Simulation summary

compound & system & functional & mean distance from S to 2 Ga neighbours (for the defect's S, 64-site cell, one k-point) [Å] \\
\hline
CuAu-I ordered InGaAs$_{2}$ & nearest-neighbor S$_{As}$–V$_{In}$ pair, alternating In and Ga (001) layers (actual alloy largely disordered), q = -2, point group Cs & RPBE at r2SCAN's lattice & 2.417 \\